First-principles data

1. BaPtGaGe$_2$ (I4mm, tetragonal): DFT (PBEsol) formation energy -0.70 eV/atom
2. PbSnSe$_2$ (R3m, rhombohedral): DFT (PBEsol) volume 27.9 Å³/atom